Computed values

Ni2ZnAl in Fm-3m, (110)-oriented surface | RPBE | ΔE_ads of undissociated H2O at the RPBE level -0.22 eV
Zr3Ir in Pm-3n | r2SCAN meta-GGA | density 9.80 g/cm³ | energy of cohesion 6.52 eV/atom | DOS at the Fermi level 1.195 per eV per atom
Na2PtTe3 in C2/m | r2SCAN+rVV10 | E_f -0.67 eV/atom
GaOF in Pmmn, (001)-oriented surface | r2SCAN+rVV10 | ionization potential (semilocal DFT) 8.36 eV | E_vac − E_CBM (semilocal DFT) 4.77 eV
Ga4SbAsP2 in Pc | r2SCAN+rVV10 | volume 22.5 Å3/atom
Al7Sb3Te7 in R3 | HSE06 hybrid DFT | computed minimum direct energy gap 2.49 eV | bandgap calculated with spin–orbit coupling (SOC) 2.34 eV
InGaP2 in P-42c | r2SCAN meta-GGA | E_f -0.43 eV/atom
Ga2Ge2O7 in P21/c | r2SCANh | computed band-gap energy 4.38 eV
SrCa(O2)(OH)2 in C2/m, (001) surface | r2SCAN meta-GGA | γ_surf 0.12 J m-2
BaB2C2 in P4/mbm | r2SCAN meta-GGA | E_f -0.30 eV/atom
GdSI in Pmmn | vdW-DF-cx | computed minimum direct energy gap 1.68 eV
antifluorite Be2C, boron atom occupying a carbon lattice site | the study of a defect (r2SCAN+rVV10, against HSE06's band edges) | defect formation energy for a midgap Fermi level, minimized over the allowed atomic chemical potentials 0.68 eV